compound, space group, method, volume [Å³/atom]
Cu₄HfTe₄, "I4̄2m, tetragonal", HSEsol, 24.2
BaScO3, Pm-3m, DFT-r2SCAN, 14.6
Br₆Ga₂Sr, "R3, rhombohedral", r2SCAN+rVV10, 33.5
CoPd₂Te₂, "Ibam, orthorhombic", r2SCAN+rVV10, 18.0